vacuum-separated ZrO2 (010) slab containing 6 cation planes and constructed from the non-centrosymmetric orthorhombic structure (space group Pca2_1), P ∥ c, bare 2×1 slab cell, 2 Y-for-Zr substitution(s) and 1 O vacancy per 54 Å², dopants mid-film by r²SCAN+rVV10 (remark: not checked against measurements; the doped film is only metastable; includes a rearrangement of a face) -> doping reaction energy (reactant: bixbyite Y2O3, by-product: monoclinic ZrO2) -0.190 eV per Y, magnitude of the change in the vacuum-level step ΔE_vac due to doping 0.13 eV